Simulation summary

Compound & System & Theory & Result \\
\hline
CHCHCHCH adsorbed on the Al-terminated θ-CuAl$_2$(001) surface & - & rev-vdW-DF2 & smallest bond length between C of the adsorbate and Al of the surface 1.96 angstrom; max. C-H bond length (adsorbate) 1.11 angstrom; longest C–C bond in the adsorbed species 1.53 angstrom \\
surface-bound HCHO on aluminum-terminated Al$_3$Ti(110) & - & rev-vdW-DF2 & smallest bond length between C of the adsorbate and Al of the surface 1.99 angstrom; smallest bond length between O of the adsorbate and Al of the surface 1.81 angstrom; smallest bond length between O of the adsorbate and Ti of the surface 2.15 angstrom; d(C–H) in the adsorbate 1.10 angstrom; d(C–O) in the adsorbate 1.47 angstrom \\
cyclo[CH2CH2CH2CH2CH] adsorbed on Al-terminated γ-TiAl(110) & - & rev-vdW-DF2 & smallest bond length between C of the adsorbate and Al of the surface 2.04 angstrom; longest C–C bond in the adsorbed species 1.55 angstrom \\
benzene adsorbed on bare α-Al2O3(0001) & molecular adsorption, coverage 0.73 nm⁻² & r2SCAN+rVV10 & shortest C_ads–Al_surf bond distance 2.28 angstrom; maximum change in C–C bond length upon adsorption 0.014 angstrom \\
dmbd adsorbed on Al-terminated RuAl(100) & dmbd: 2,3-dimethylbutadiene & rev-vdW-DF2 & smallest bond length between C of the adsorbate and Al of the surface 2.07 angstrom; longest C–C bond in the adsorbed species 1.51 angstrom \\
CH3NCH adsorbed on Al-terminated Al3Ta(110) & - & rev-vdW-DF2 & smallest bond length between C of the adsorbate and Al of the surface 2.04 angstrom; smallest bond length between N of the adsorbate and Al of the surface 1.99 angstrom; max. C-H bond length (adsorbate) 1.11 angstrom; max. C-N bond length (adsorbate) 1.46 angstrom \\
CH$_2$CHCHC adsorbate on the Al/Sc-terminated Al$_3$Sc(111) facet & - & rev-vdW-DF2 & smallest bond length between C of the adsorbate and Al of the surface 1.98 angstrom; smallest bond length between C of the adsorbate and Sc of the surface 2.29 angstrom; longest C–C bond in the adsorbed species 1.47 angstrom; max. C-H bond length (adsorbate) 1.11 angstrom \\
CH3C(CH)CH adsorbed on Al/Ni-terminated NiAl(110) & - & rev-vdW-DF2 & smallest bond length between C of the adsorbate and Al of the surface 1.98 angstrom; smallest bond length between C of the adsorbate and Ni of the surface 2.08 angstrom; max. C-H bond length (adsorbate) 1.11 angstrom; longest C–C bond in the adsorbed species 1.51 angstrom \\